Simulation summary

Calculations on migration of the S interstitial in molybdenum mononitride (space group Pnma) (in its stable configuration S displaces N and occupies its site, along [010], where diffusion is fastest, S₂ pressure of 1 bar, dilute limit assumed, compound formation neglected) with RPBE + harmonic transition-state theory on rescaled r2SCAN geometries and vibrations (remark: not checked against measurements; the defect's cell may have distorted, which slightly raises its energy; the small cell strains the interstitial, raising its energy; the barrier along one axis is at rougher settings; a lower path may have been missed) yield a log10 P (permeability in atoms/m/s, T = 100 °C) of -91.0, a log10 P (permeability in atoms/m/s, T = 400 °C) of -42.9 and a log10 P (permeability in atoms/m/s, T = 800 °C) of -20.6. Calculations on the reaction Si-O + HCl → Si-Cl + H-O of one molecule with one Si-O bond in low-density amorphous SiO₂ network (single 1.62 Å bond picked for low TS energy, attacked Si 4-fold coordinated by O, leaving O 2-fold coordinated by Si, bond angle at that O 123°) with r2SCAN+rVV10 (remark: the glass is a bond-switching model; the attacked bond doesn't fully break) yield a ΔE_ZPE at the TS (vs. free gas + empty glass) of 0.01 eV and a change in zero-point energy on reaction (from the free molecule and the empty glass) of 0.13 eV. With r2SCAN with HSE06 band edges, we obtain for a Se_O center in orthorhombic perovskite PZO (space group Pbam) (4f site with 2 Zr neighbours at an average 2.05 Å, optimal growth limit for this defect, μ_Se = -0.32 eV and μ_O = -1.47 eV relative to the elemental phases) (remark: not converged with the cell's size; a lower state may be missing; not checked against measurements) a formation energy in the -1 charge state with the Fermi level at the valence band maximum of 7.00 eV. Calculations on Sc_Hf-C_O in ordered Hf₀.₅Zr₀.₅O₂ (space group Pc) (polar orthorhombic phase, Hf and Zr in alternate (001) planes, charge +1, on the O site with 2 Hf at 2.04 to 2.13 Å and 1 Zr at 2.17 Å, atom: C with 2 O at 1.44 to 1.56 Å, 1 Zr at 2.17 Å, 1 Sc at 2.24 Å and 1 Hf at 2.37 Å, part of the defect) with r2SCAN ΔSCF (remark: such values missed their lab check; the ground state's spin is unsure) yield a C 1s core-level binding energy shift relative to substitutional C on the O site in charge state -2 of 5.24 eV, an initial-state contribution to the C 1s core-level shift relative to substitutional C on the O site in charge state -2 of 4.74 eV and a core-hole screening contribution to the C 1s binding-energy shift with respect to substitutional C_O with charge -2 of 0.50 eV. Calculations on Li_Be-F_O in wurtzite beryllium oxide (lowest-energy structure taken separately for each charge) with HSEsol (remark: the pair may not be bound; not checked against measurements) yield a lowest principal value of the defect elastic dipole, q = -2, Fermi energy at the valence-band maximum (expansion positive) of 14.4 eV, an elastic dipole P_mid (intermediate eigenvalue, positive for outward expansion of the crystal), charge -2, E_F = VBM of 19.0 eV and a highest elastic dipole principal value for the defect with charge -2, Fermi level at the top of the valence band (expansion positive) of 28.3 eV. Calculations on a C_O center in o-hafnia (space group Pca2₁) (at the O site with 4 Hf neighbors (average distance 2.18 Å), spin moment 1 μB in the +5 charge state and 0 μB in the +4 charge state) with HISS (remark: it has rearranged away from the named sites; one charge is never the lowest (negative U); an unsure charge correction; a lower structure may be missing; such values missed their lab check) yield a classical (Franck-Condon) emission energy for radiative electron capture at charge +5 of 3.01 eV, a vertical optical transition energy for electron ionization at q = +4 of 6.51 eV, a vertical optical emission energy, defect to valence band, charge +4 before capture of 0.46 eV and a vertical photoionization energy for hole emission from charge state +5 of 3.96 eV. Calculations on cyclo-C(CO)CHCHCHCH adsorbed on Ir(100) with rev-vdW-DF2 yield a shortest C–Ir bond length between adsorbate and surface of 2.00 Å, an O-C bond length of the adsorbed species of 1.20 Å and a longest carbon-carbon bond length in the adsorbate of 1.49 Å. With LAK on r2SCAN geometries, we obtain for an O vacancy with two H 3.0 Å away (charge +1; as H2; the missing O was bonded to 1 Ga and 2 Zn; the metals nearest to the vacant site are Ga at 1.8 Å, Zn at 2.6 Å, Zn at 2.8 Å, In at 3.1 Å and Ga at 3.7 Å) in amorphous InGaZnO4 of low density (4.75 g/cm³) (remark: not checked against measurements; a learned potential made the glass; the structure isn't a minimum in HSE06; this form is never the stable one in HSE06) an RMS field spread σ_B of the whole In, Ga and H EPR hyperfine pattern about its center of gravity of 121.1 mT, an rms width of the whole ESR spectrum from In, Ga and H hyperfine coupling with the dominant nucleus omitted of 3.9 mT and an effective fraction of the ~170-atom cell over which the spin is delocalised (participation ratio) of 0.025. With ωB97M-V/SMD//B3LYP-D4 with no outer waters, we obtain for the uncharged aqueous species [Hf(C₄H₅NO₄)(OH)₂(H₂O)₃] (dodecahedral, singlet, ligand bound by 1 amine N and 2 carboxyl O; ligand, in any protonation state: iminodiacetate) an intrinsic atomic orbital (IAO) charge of the Hf atom of 1.68 e, an intrinsic atomic orbital charge on the iminodiacetate ligand of -1.18 e, an average intrinsic atomic orbital (IAO) charge per coordinated water molecule of 0.17 e, a mean IAO fragment charge per hydroxido ligand of -0.51 e and a most positive IAO partial charge among the hydrogen atoms of 0.432 e. Calculations on a Co_Y center in C-type yttria (at the Y site with 6 O neighbors (average distance 2.28 Å), spin moment 4 μB in the 0 charge state and 3 μB in the -1 charge state) with r²SCAN (remark: the carrier changes its orbital on the way; a real capture probably passes through an excited state; the host also self-traps holes; from an extrapolated curve; such barriers missed their lab check, and real ones can be far lower) yield a classical h⁺ capture barrier (CCD curve crossing, q_initial = -1) of 0.17 eV. With PBEsol, we obtain for the polar Pca2₁ phase of HfO₂ with 12.5 cat.% Y and compensating vacancies on 3.12% of O sites ((001)-oriented film, ε = -2% (biaxial), one Hf₂₈Y₄O₆₂ special quasirandom structure, monodomain, x1 along the long cell axis, x3 along P referenced to fluorite) (remark: not checked against measurements) an elastic modulus C11 of 389 GPa, an elastic modulus C22 of 387 GPa, an elastic modulus C33 of 411 GPa, an elastic modulus C23 of 150 GPa, an elastic modulus C13 of 138 GPa and an elastic modulus C12 of 188 GPa. With HISS + transition-state theory with a kT/h prefactor, we obtain for an O vacancy near the interface of SiO₂ on polar 4H-SiC surfaces (3.5 Å into the amorphous SiO2 from interface 1, the Si face, (0001), of 4H-SiC against SiO2, total charge 0, reaction: Si-Si + NH3 → Si-NH2 + H-Si) (remark: one path at one site in one model; the bonds that change differ from those named; more than one step, with one saddle converged; not checked against measurements) a common logarithm of the forward rate coefficient in s⁻¹, with zero-point correction, at 125 °C of -36.0, a common logarithm of the forward rate coefficient in s⁻¹, with zero-point correction, at 400 °C of -15.8, a log10 k_−1 (k_−1 in s⁻¹, reverse step, ZPE-corrected) at 125 °C of -44.7 and a log10 k_−1 (k_−1 in s⁻¹, reverse step, ZPE-corrected) at 400 °C of -20.9. Calculations on the Ti_Mo–Cl_Mo defect pair in molybdenum (space group Im3̄m) (supercell of 108 sites, pair distance 2.60 Å, ideal sites 3.15 Å apart, 4 shared host neighbours) with PBEsol on rescaled r2SCAN geometries (remark: the same calculation in r2SCAN missed its lab check on indium's pairs in Cu and Ag) yield an E_b (positive if bound) of 0.166 eV. With optB86b-vdW, we obtain for a parallel bilayer of CdI2-type ZnBr2 on SnSe2 in AbC CaB stacking (anion positions in capital letters, lowest plane first, strained to remove the lattice mismatch) (remark: not checked against measurements; sensitive to the choice of valence shells) a bilayer energy minus that of the AbC AbC stacking sequence of 67.14 meV per unit cell and an interlayer distance between facing atomic planes of 3.804 Å. With HSE06 on r2SCAN geometries, we obtain for an O atom (bonded to 2 In, 1 Ga and 1 Zn; 2.79 Å from the defect) at an O vacancy with one H 3.8 Å away (charge -1; as H on metal; the missing O was bonded to 1 Ga and 2 Zn; the metals nearest to the vacant site are In at 1.6 Å, In at 1.8 Å, Zn at 1.9 Å, Zn at 3.5 Å and In at 3.6 Å) in amorphous In-Ga-Zn oxide (In:Ga:Zn = 5:1:3) (remark: such values missed their lab check; a learned potential made the glass; it may ionize in a larger cell; metals trap two of the electrons, and in HSE06 such forms are almost never as stable as charge +1) an oxygen-17 quadrupolar coupling C_Q of 3.57 MHz. Calculations on the polar Pca2₁ phase of Hf₀.₅Zr₀.₅O₂ with 6.25 cat.% Al and 6.25 cat.% Ta (in-plane lattice fixed to the polar phase's (001) plane at -2% biaxial strain, most stable orientation of this phase, one Hf₁₄Zr₁₄Al₂Ta₂O₆₄ special quasirandom structure) with PBEsol (remark: not checked against measurements) yield a pseudocubic lattice parameter, shortest axis of 4.896 Å, a second-longest pseudocubic lattice parameter of 5.138 Å and a longest pseudocubic lattice constant of 5.255 Å. Calculations on dissolved Ir in Nb4N3 (space group I4/mmm) (rich limits set by the pure elements or spontaneous vacancies, ignoring other compounds) with optB86b-vdW on r2SCAN geometries (remark: not checked against measurements) yield an activation energy for interstitial diffusion at equilibrium under Nb-rich conditions, referenced to the most stable site of 4.68 eV and an activation energy for interstitial diffusion at equilibrium under N-rich conditions, referenced to the most stable site of 6.70 eV. Calculations on a surface Si atom (bonded to 3 Ge, and to N of the adsorbate; 0.4 Å below the adsorbate-free surface's top heavy atom) beside reacted Sn(NMe2)4 (split into C6H18N3Sn (on Ge and Si) and C2H6N (on Si)) on bare Si0.5Ge0.5(100), with buckled dimers (p(2×2)) (coverage 0.82 per nm²) with r2SCAN+rVV10 (remark: one random arrangement of the alloy; other products may be lower) yield a shortest Si-Ge bond distance of 2.39 Å, a largest bond length d(Si–Ge) of 2.44 Å and a surface–adsorbate Si–N bond length of 1.74 Å. With DD-PBE0 on HSE06 geometries, we obtain for Cuᵢ-Ga_Al in α-aluminum oxide (charge +2, spin 1/2, about C1 symmetry, nucleus: O with 1 Cu at 1.90 Å, 3 Al at 1.90 to 2.09 Å and 1 Ga at 2.17 Å, 1.9 Å from the atom with the most spin) a ¹⁷O A_iso of -39.6 MHz, a ¹⁷O dipolar hyperfine coupling T (A∥ = a_iso + 2T) of -15.7 MHz, a quadrupolar coupling constant χ of oxygen-17 of 2.53 MHz and an atomic spin population (Voronoi partitioning) of 0.081 electrons. Calculations on a near-interface Ge vacancy in SiO₂/Si₀.₅Ge₀.₅(001) (Si₀.₅Ge₀.₅ pseudomorphic to Si) (d_int = 9.1 Å in Si₀.₅Ge₀.₅ (interface #2), 1NN shell: 2 Ge, 2 Si) with HSE06 (remark: one site in one model; not converged with the cell's size; this method missed its lab check) yield a defect transition level above the valence band of Si₀.₅Ge₀.₅ for charge 0 → -1, without lattice relaxation after the transition of 0.30 eV, an E_rel (q: 0 → -1, after the vertical transition) of 0.16 eV, a defect transition level above the valence band of Si₀.₅Ge₀.₅ for charge -1 → 0, without lattice relaxation after the transition of -0.01 eV, an E_rel (q: -1 → 0, after the vertical transition) of 0.16 eV and a mass-weighted distortion ΔQ (0/-1) of 2.5 amu^½ Å. Calculations on vacancy-mediated migration of Ni in cobalt disilicide (space group Fm3̄m) (Ni on an Si site next to an Si vacancy, the lowest-energy complex having Ni shifted to Co's site, μ limits set by elemental references or spontaneous vacancies, other phases excluded) with RPBE on r2SCAN geometries (remark: the same calculation in r2SCAN missed its lab check; an upper bound; a lower path may be missing; diffusion in real samples may be far faster) yield an activation energy for diffusion including vacancy formation in the cobalt-rich limit of 2.66 eV and an activation energy for diffusion including vacancy formation in the silicon-rich limit of 3.28 eV. With DD-r2SCAN, we obtain for Mg on Al's site next to Si on Al's site in rhombohedral LaAlO3 (space group R-3c) (in its lowest form at each charge) (remark: rough, as the host's stress is far from linear; not checked against measurements) a relaxation volume for q = +1, E_F at the VBM of 2.8 Å³ and a relaxation volume for q = +1, E_F at the CBM of 1.5 Å³. Calculations on V_Si-B_C in 4H-silicon carbide (hexagonal-site C plus hexagonal-site Si, spin moment 0 μB at q = +1, 1 μB at q = 0) with HISS (remark: one charge is never the lowest (negative U); the same atoms are lower as another defect; the spin is unsure; it has rearranged away from the named sites) yield a total mass-weighted distortion ΔQ (+1/0) of 1.72 amu^½ Å and a max. atomic displacement, +1/0 of 0.19 Å. With DD-r2SCAN, we obtain for Bi on Si's site next to Bi on Si's site in diamond cubic Si (space group Fd-3m) (net spin 1 μB at charge +1 and 0 μB at charge 0) (remark: one charge is never the lowest (negative U); it has rearranged away from the named sites; the pair isn't bound at some charges; such values missed their lab check) a ΔE_rel at q = +1, initial geometry q = 0 of 0.35 eV. Calculations on a Ga atom (bonded to 4 O; 3.11 Å from the defect) at an O vacancy (charge +2; the missing O was bonded to 2 Ga and 1 Zn; nearest metals Zn at 2.5 Å, Ga at 2.9 Å, Ga at 2.9 Å, Zn at 2.9 Å and Ga at 3.1 Å) in amorphous Ga-Zn oxide (Ga:Zn = 1:1) with r²SCAN (remark: not checked against measurements; a learned potential made the glass; includes a lasting rearrangement of the glass; without the cell's charged background, about 0.2 eV higher per unit of positive charge; with the core hole its sign may differ) yield an initial-state Ga 1s binding energy relative to the average for gallium in the defect-free film of 0.01 eV and a Ga 1s BE shift (initial state only, same atom, defective minus pristine) of 0.02 eV. With r2SCAN on r2SCAN+rVV10 geometries, we obtain for a Cl atom (bonded to Si, and to La of the surface) of intact adsorbed SiMe3Cl on bare h-La₂O₃(0001) (0.83 nm⁻² coverage) (remark: at best metastable, as a reacted form is lower) a net Bader charge of the chlorine atom in the ground state of -0.78 e. With rev-vdW-DF2, we obtain for AlH2(acac) adsorbed on Al/Cu-terminated η2-CuAl(001) (axes b < c < a) (acac: acetylacetonate) a maximum Al-O bond length within the adsorbate of 1.93 Å, a maximum C-O bond length within the adsorbate of 1.48 Å and a maximum Al-H bond length within the adsorbate of 1.96 Å. With r2SCAN-D4/SMD//B3LYP-D4, we obtain for the aqueous reaction of HCl with GeF₃-NH₂ (a model cluster for the oxidised surface of germanium nitride) that breaks the Ge–N bond (1 M pre-complexed etchant, +3 explicit H2O, associative route) (remark: this method missed its lab check) an activation free energy at 25 °C (largest rise from the reactants or any earlier minimum) of 81.6 kJ/mol and a log10 of the pseudo-first-order Eyring rate constant per bond in s⁻¹ at 25 °C and 1 mol/L preassociated etchant of -1.5. Calculations on an antiparallel bilayer of H-WTe2 on HfS2 midway between AbC AcA and AbC BaB stacking (anion positions in capital letters, lowest plane first, strained to remove the lattice mismatch) with rev-vdW-DF2 (remark: not checked against measurements; rough, as the gap is nearly or fully closed; sensitive to the choice of valence shells) yield an energy relative to AbC AcA stacking of 30.60 meV per unit cell and an interlayer distance between facing atomic planes of 3.323 Å. With r2SCAN on r2SCAN+rVV10 geometries, we obtain for a free-standing (100) film of 6 cation layers cut from polar orthorhombic (Pca21) HfO2 (polar axis c, 1×2 cell, bare, doped with 1 Si for Hf per 51 Å² cell, dopants in the second cation layer) (remark: the same calculation in r2SCAN+rVV10 missed its lab check; the doped film is only metastable; includes the doped film's leaving its phase with the dopants in the middle) a segregation energy relative to the film center (negative = favorable) of 0.182 eV per Si. With LAK on r2SCAN geometries, we obtain for a Zn atom (bonded to 5 O; 3.51 Å from the defect) at interstitial H (charge -1; as a hydroxyl; nearest metals Zn at 2.5 Å, Zn at 2.7 Å, In at 2.8 Å, In at 2.8 Å and In at 3.0 Å) in amorphous In-Zn oxide (In:Zn = 1:1) (remark: such values missed their lab check; a learned potential made the glass; it may ionize in a larger cell; metals trap two of the electrons, and in HSE06 such forms are almost never as stable as charge +1) a ⁶⁷Zn quadrupolar coupling constant C_Q of 22.3 MHz. Calculations on a bilayer of α-In₂Se₃-type In₂S₃ (fourfold side up) on α-In₂Se₃-type In₂S₃ (fourfold side down) sliding from AbBcA BaCcB to AbBcA CbAaC stacking (biaxially strained by +2%, stacking written from the bottom layer up, anion sites capitalized) with r2SCAN+rVV10 (remark: not checked against measurements) yield a monolayer C11^2D of 76.2 N/m and a monolayer C12^2D of 30.0 N/m.